r²SCAN predicts that PtNiFeMo [I-4m2, tetragonal] has an ε2 at 3 eV excluding the intraband (Drude) term of 29 and an ε2 at 5 eV excluding the intraband (Drude) term of 7.5. r²SCAN gives SrAu6Ge3 [R3] an electronic density of states at the Fermi level N(EF) of 0.41 per eV per atom.